Task: estimate the r2SCAN+SOC result for Pb9TiO11 (P4, #75).
Answer: ratio of electrical conductivity to relaxation time at 900 K without doping 5.9e-05 ×10¹⁸ per Ω m s

Task: estimate the r2SCAN+SOC result for Ca3GaAs3 (Pnma) (remark: The undoped crystal's own electrons and holes change the coefficient by 10 μV/K or more up to 10¹⁹ per cm³ at 900 K, and the second set's often at heavier doping and lower temperature too. Those values hang on the gap, and on giving electrons and holes the same relaxation time. r2SCAN usually makes a gap too narrow. HSE06 gives these bands a gap of 0.95 eV).
Answer: ratio of electrical conductivity to relaxation time at 300 K without doping 3.2e-06 ×10¹⁸ per Ω m s

Task: estimate the r2SCAN+SOC result for HgGa2Se2 (R-3m, #166).
Answer: a-axis electrical conductivity per relaxation time σ/τ of the undoped material at 600 K 6.9e-06 ×10¹⁸ per Ω m s and ratio of c-axis electrical conductivity to relaxation time at 600 K without doping 1.8e-05 ×10¹⁸ per Ω m s

Task: estimate the r2SCAN+SOC result for Bi3InO7 (C2221) (remark: The undoped crystal's own electrons and holes change the coefficient by 10 μV/K or more up to 10¹⁹ per cm³ at 300 K, up to 10²⁰ at 600 K and up to 10²¹ at 900 K, and the second set's often at heavier doping and lower temperature too. Those values hang on the gap, and on giving electrons and holes the same relaxation time. r2SCAN usually makes a gap too narrow. HSE06 gives these bands a gap of 0.39 eV).
Answer: ratio of c-axis electrical conductivity to relaxation time at 300 K without doping 0.087 ×10¹⁸ per Ω m s